Simulation summary

rhombohedral BeHgS$_{2}$ (space group R3m) | r²SCAN | volume 19.6 Å³ per atom
Mg2YSi2 (space group P4/mmm) | optB88-vdW | volume 20.1 Å³ per atom